InGaZnO4 in P2/m, W–vacancy complex (W_In–v_In), Ga and Zn ordered in rows, charge +2, spin 1, on the In site with 6 O at a mean 2.19 Å and the In site with 6 O at a mean 2.19 Å, about C2 symmetry, nucleus: Zn with 5 O at 1.95 to 2.18 Å, 2.04 Å from the atom with the most spin, mean of 2 alike | HSE06 (remark: the isotropic part lacks core polarization) | isotropic ⁶⁷Zn hyperfine coupling a: -10.1 MHz | axial ⁶⁷Zn hyperfine coupling b (A∥ = a + 2b): 1.27 MHz
wurtzite ZnO, Sn–vacancy complex (Sn_Zn–v_Zn), charge +1, spin 1/2, about C1 symmetry, nucleus: Zn with 4 O at 1.94 to 2.00 Å, 2.0 Å from the atom with the most spin | DD-PBE0 on HSE06 geometries (remark: the isotropic part lacks core polarization) | isotropic ⁶⁷Zn hyperfine coupling a: -20.1 MHz | axial ⁶⁷Zn hyperfine coupling b (A∥ = a + 2b): -2.00 MHz